Calculated properties

formula & symmetry & system & theory & remark & result \\
\hline
KCu2O2 & I4_1/amd, no. 141 & - & r2SCAN & - & bulk modulus 40 GPa \\
La7ThTa7SiO32 & P1, no. 1 & - & PBEsol & - & calculated band gap 3.5 eV \\
PdF2 & Pbca & - & HSE06 & - & magnetic moment 0.0 μB per atom \\
(010) Na2Co5O10 surface & P2_1/m, no. 11 & - & r2SCAN+U+rVV10 & - & surface energy 0.7 J/m² \\
6R-tantalum(IV) sulfide & - & - & r2SCAN+rVV10 & the magnetic order is undecided & magnetic moment 0.1 μB per atom \\
TaSbO5 & P2_1/c, no. 14 & - & r2SCAN & - & shear modulus 84 GPa; Young's modulus 211 GPa \\
RbW3Te3 & P63/m & (21-30) surface & r2SCAN+rVV10 & - & work function 3.4 eV \\
(111) MnFeB surface & Fmmm, no. 69 & - & r2SCAN & - & surface energy 2.2 J/m² \\
Mg2IrGa & F-43m, no. 216 & - & HSE06 & - & calculated band gap 0.0 eV \\
K8Sr9Sn7HCl38F & P1, no. 1 & - & HSE06 & - & calculated band gap with spin-orbit coupling 3.85 eV \\
(010) BiSc2SbO8 surface & Cm, no. 8 & - & r2SCAN+rVV10 & - & semilocal ionisation energy 7.78 eV; semilocal electron affinity 6.89 eV \\
NaLa2Al3Hf2O12 & I41/acd & (110) surface & r2SCAN & - & surface energy 1.4 J/m² \\
(100) LiZnSnSbO6 surface & Pnn2, no. 34 & - & r2SCAN+rVV10 & a learned potential puts a cut that couldn't be used 0.35 J/m² lower & semilocal ionisation energy 8.09 eV; semilocal electron affinity 5.36 eV \\
Li4Cu6Mg2As4S13 & I-42m, no. 121 & - & HSE06 & - & magnetic moment 0.0 μB per atom \\
Dy2Pt6Ga & C2/m, no. 12 & - & r2SCAN & 4f levels left out & calculated band gap 0.0 eV \\
(331) PdCdSb surface & F-43m, no. 216 & - & r2SCAN & - & surface energy 0.8 J/m² \\
CsSc13Ti6S32 & P2/m, no. 10 & - & r2SCAN+rVV10 & - & volume 25 Å³ per atom \\
Nb4Mo10P7S14 & P6_3, no. 173 & - & r2SCAN+rVV10 & - & formation energy -1.0 eV per atom \\
Cr2Mo3O12 & C2/c & - & r2SCAN & - & density 3.44 g/cm³; energy above competing phases -27 meV/atom; cohesive energy 5.61 eV/atom \\
Mg7Zn8AlOF31 & Cmm2, no. 35 & - & r2SCAN+rVV10 & - & bulk modulus 116 GPa \\
SnSi2Se4S2 & Ibam, no. 72 & - & r2SCAN & - & volume 32 Å³ per atom \\
Ag8In8SbTe7S7I & P1, no. 1 & - & HSEsol & - & calculated band gap 0.7 eV \\
Ta3Ir2PtAl2Sb & I-4m2, no. 119 & - & r2SCANh & - & formation energy -0.8 eV per atom \\
Sr2CeZrO6 & R3, no. 146 & - & r2SCAN & - & electron self-trapping energy 0.86 eV; depth of the self-trapped electron's level 1.65 eV; self-trapping energy of an electron on a metal or metalloid 0.86 eV \\